| Compound | System | Theory | Remark | Result |
|---|---|---|---|---|
| oxidation of the Si–H bond in Si(OH)3-H by ClO⁻ in water | stepwise oxidation mechanism, 3 additional explicit waters, etchant concentration 1 mol/L | LC-ωPBE-D3(BJ)/SMD//B3LYP-D4 | this method missed its lab check; only the oxidant's O transfer was searched, and its Cl transfer may be much faster | Gibbs energy barrier at 25 °C (largest rise from the reactants or any minimum reached first) 96.0 kJ/mol; log10 of the Eyring rate per bond in s⁻¹ (25 °C, 1 mol/L of etchant) -4.0 |
| the aqueous cleavage of the Si-C bond of Si(OH)3-CH3 (a cluster model of a low-k organosilicate) by HF2⁻ | 1 further explicit water, etchant at 1 mol/L, associative path | LC-ωPBE-D3(BJ)/SMD//B3LYP-D4 | this method missed its lab check; B3LYP-D4 and ωB97M-V disagree, so the saddle may be misplaced; with so few waters the barrier may be far off | Gibbs energy barrier at 25 °C (largest rise from the reactants or any minimum reached first) 159.1 kJ/mol; log10 of the Eyring rate per bond in s⁻¹ (25 °C, 1 mol/L of etchant) -15.1 |
| scission of the Si-N bond of Si(NHSiH3)(NH2)2-NH2 (a Si3N4 model cluster) by H2PO4⁻ in aqueous solution | 3 additional explicit water molecules, 1 M etchant, associative pathway, not the lowest path found | r2SCAN-D4/SMD//B3LYP-D4 | this method missed its lab check; ωB97M-V's Si-N barriers are far below those from measured etch rates | Gibbs energy barrier at 25 °C (largest rise from the reactants or any minimum reached first) 26.2 kJ/mol |
| the aqueous cleavage of the Hf-O bond of Hf(OH)3-OHf(OH)3 (a cluster model of HfO2) by F⁻ | 2 further explicit waters, etchant at 1 mol/L, a path on which the metal first binds the new group | PBE0-D3(BJ)/SMD//B3LYP-D4 | this method missed its lab check; the metal has fewer neighbors than in many solids, so may react far more easily than its film; the metal may hold too few waters; ωB97M-V's barriers on metals are below measured ones; forms with a further bridge, which can be much lower, were left out | Gibbs energy barrier at 25 °C (largest rise from the reactants or any minimum reached first) 47.9 kJ/mol; log10 of the Eyring rate per bond in s⁻¹ (25 °C, 1 mol/L of etchant) 4.4 |